Computed values

Compound; System; Theory; Remark; Result
ZrF₄(-111) in the β phase; reaction Zr(CO)* + CO(g) → Zr(CO)2* at a top Zr atom (originally bonded to 6 F), 1.80 nm² cell; r²SCAN+rVV10; "not checked against measurements; a state may be metastable"; ΔE_uptake of the ligand -0.08 eV
low-density amorphous InGaZnO₄ (4.75 g/cm³); "Zn atom (with a share of the trapped electrons; neighbours O at 1.92, 2.09 and 2.09 Å; nearest metal Zn at 2.32 Å; 2.51 Å from the defect) at interstitial H (charge -1; as a hydroxyl; nearest metals Zn at 2.4 Å, Zn at 2.4 Å, Zn at 2.5 Å, Zn at 2.5 Å and Ga at 2.6 Å)"; r²SCAN ΔSCF; "not checked against measurements; a learned potential made the glass; it may ionize in a larger cell; metals trap two of the electrons, and in HSE06 such forms are almost never as stable as charge +1; without the cell's charged background, about 0.2 eV higher per unit of positive charge"; zinc 2p core-level binding energy minus its mean value in the film without defects -0.43 eV